DFT results

With HSE06, we obtain for Al on Hf's site next to a vacancy of O in monoclinic HfO2 (P21/c) (on the O site with 3 Hf neighbours at a mean 2.08 Å, net spin 1 μB at charge 0 and 0 μB at charge -1, in a metastable form at charge -1) (remark: such energies were too low in their lab check) a vertical photoionization energy for electron emission from charge state -1 of 1.97 eV.